| Formula | Symmetry | Theory | Remark | Result |
|---|---|---|---|---|
| MgScAlTe4 | I-4 | r2SCAN | - | atomic volume 34.9 A^3/atom |
| AgAu2Fe4 | Cmmm | r2SCAN | doubtful: it includes the strain energy of another functional's geometry | heat of formation 0.20 eV atom⁻¹ |